{"formula": "Nb2Fe2O7 (110)", "sg": "C2/m", "case": "film 10.0 angstroms in thickness", "xc": "PBEsol+U", "total magnetic moment per atom [Bohr magnetons per atom]": 0.73}
{"formula": "Mn5Al8", "sg": "R3m", "case": "Ti substituting for Mn (next to 8 Al and 4 Mn), 1 in 10", "xc": "PET-OMat-S (machine-learned potential)", "substitution energy E_sub [eV]": -0.20}
{"formula": "NaCNS", "sg": "Pnma", "xc": "HSE12s", "computed band-gap energy [eV]": 5.38}
{"formula": "WZr2Ge2", "sg": "P4/mbm", "xc": "PET-OMAD-S (machine-learned potential)", "bulk modulus B [GPa]": 160}
{"formula": "Ga3InAl2As2Sb4", "sg": "C2", "xc": "HSE12s", "electronic DOS in a window of about ±0.4 eV centered on the Fermi energy [states/eV per atom]": 0.325}
{"formula": "Zn2HgMgS4", "sg": "R3m", "xc": "HSE06", "computed band-gap energy [eV]": 2.00}
{"formula": "Bi4Ni (100)", "sg": "P4/nbm", "case": "film 9.7 angstroms in thickness", "xc": "GGA-PBEsol", "WF [eV]": 3.74}
{"formula": "AgAuMn (100)", "sg": "I4mm", "case": "film 8.3 angstroms in thickness", "xc": "HSE06", "total magnetic moment per atom [Bohr magnetons per atom]": 1.54}
{"formula": "SnIn2AgSr (100)", "sg": "I4mm", "case": "film 6.9 angstroms in thickness", "xc": "HSE06", "computed band-gap energy [eV]": 0.00}
{"formula": "AsSBr", "sg": "P21/m", "case": "two-dimensional (2D) nanosheet, 3 ML", "xc": "PET-OMAD-S+D3(BJ) (machine-learned potential)", "cleavage energy [J/m^2]": 0.40}
{"formula": "CuC2N3", "sg": "Cmcm", "case": "point defect Ir_{Cu}, 1/6 substitution", "xc": "HISS", "computed HOMO-LUMO gap [eV]": 1.838, "total spin magnetic moment of the cell [μ_B]": 2, "maximum local spin moment [μ_B]": 1.078}
{"formula": "Ti3HfC2N2 (11-20)", "sg": "R3m", "case": "film 4.6 angstroms in thickness", "xc": "r²SCAN", "surface formation energy [J/m^2]": 3.51}
{"formula": "CsRbMn2Br6", "sg": "P-6m2", "xc": "r²SCAN", "remark": "not the ground state", "bulk modulus B [GPa]": 15}
{"formula": "orthorhombic TiLaO3", "case": "point defect Mn_{Ti}, 1/8 substitution", "xc": "GGA-PBEsol", "spin polarisation near the Fermi level [%]": -12.12, "total spin magnetic moment of the cell [μ_B]": 3.129, "maximum local spin moment [μ_B]": 3.873}
{"formula": "Bi2AuCa (100)", "sg": "I4/mmm", "case": "film 11.7 angstroms in thickness", "xc": "PET-OMAD-S (machine-learned potential)", "surface formation energy [J/m^2]": 0.56}
{"formula": "AlGaFe3", "sg": "R-3m", "xc": "GGA-PBEsol", "electronic DOS in a window of about ±0.2 eV centered on the Fermi energy [states/eV per atom]": 0.720, "spin polarisation near the Fermi level [%]": -33.61, "maximum local spin moment [μ_B]": 1.856}
{"formula": "Ni7Si3 (100)", "sg": "C2/m", "case": "film 11.9 angstroms in thickness", "xc": "GGA-PBEsol", "electronic DOS in a window of about ±0.2 eV centered on the Fermi energy [states/eV per atom]": 0.471}
{"formula": "super-Cmcm InSb (110)", "case": "film 13.0 angstroms in thickness", "xc": "r2SCAN+rVV10", "remark": "doubtful", "electronic DOS in a window of about ±0.2 eV centered on the Fermi energy [states/eV per atom]": 0.443}
{"formula": "Ga2In2Se5Te", "sg": "P1", "case": "neutral point defect In_{i}, 30-atom supercell, elemental reference states", "xc": "r2SCAN+D3(BJ)", "defect formation energy [eV]": 0.76}
{"formula": "Ni2CaO5 (100)", "sg": "Pmmn", "case": "film 8.9 angstroms in thickness", "xc": "r2SCAN+rVV10", "maximum local spin moment [μ_B]": 0.791}
{"formula": "ZnHg4Se2Te3 (11-20)", "sg": "R3m", "case": "film 8.9 angstroms in thickness", "xc": "GGA-PBEsol", "electron affinity (EA) [eV]": 4.34}
{"formula": "In3Te4", "sg": "P-43m", "xc": "r2SCAN+rVV10+SOC", "electronic DOS in a window of about ±0.4 eV centered on the Fermi energy [states/eV per atom]": 0.500}
{"formula": "Mg3Pt2PdGa3", "sg": "P-62m", "case": "(10-10) surface, 12.0 Å film", "xc": "HSE06", "remark": "doubtful: it includes the strain energy of another functional's geometry", "surface formation energy [J/m^2]": 1.26}
{"formula": "CaC12", "sg": "P6/mmm", "xc": "r2SCAN+D3(BJ)", "remark": "doubtful", "c-axis lattice parameter [Å]": 7.664, "average interlayer distance d [Å]": 7.664}
{"formula": "Ge13SiC2", "sg": "P1", "case": "point defect As_{Ge} (site 2 of 13), 1/26 substitution", "xc": "LDA", "computed HOMO-LUMO gap [eV]": 0.000}
{"formula": "V2Ru3Ir3", "sg": "Pm", "case": "neutral Ru-on-V antisite (site 1 of 2), 32-atom cell, from the pure elements", "xc": "GGA-PBEsol", "defect formation energy [eV]": 0.69}
{"formula": "MoTaSe4", "sg": "Pmma", "case": "point defect S_{Se} (next to 2 Mo and 1 Ta), 1/16 substitution", "xc": "HSE06+D3(BJ)", "remark": "doubtful: the cells may differ in a second way, such as a distortion that only some of them made, so their differences needn't come from the stated change", "electronic DOS in a window of about ±0.4 eV centered on the Fermi energy [states/eV per atom]": 0.294}
{"formula": "AlNiO4", "sg": "Pmmm", "xc": "r²SCAN", "atomic volume [Å^3/atom]": 8.9}
{"formula": "RuMgO4 (001)", "sg": "P2/c", "case": "film 12.6 angstroms in thickness", "xc": "AM05", "electronic DOS in a window of about ±0.2 eV centered on the Fermi energy [states/eV per atom]": 0.671}
{"formula": "VRb2Cl4Br2", "sg": "I4/mmm", "xc": "GGA-PBEsol", "atomic volume [Å^3/atom]": 27.8}
{"formula": "Pt9Ti2Ge", "sg": "P4/mmm", "case": "neutral point defect O_{i}, 24-atom supercell, elemental reference states", "xc": "HSE06", "remark": "doubtful: it includes the strain energy of another functional's geometry", "defect formation energy [eV]": 5.11}
{"formula": "rock-salt SrO", "sg": "Fm-3m", "xc": "vdW-DF2", "computed maximum gap around the Fermi energy [eV]": 3.384, "computed HOMO-LUMO gap [eV]": 3.384, "measured": "band gap 5.7 eV"}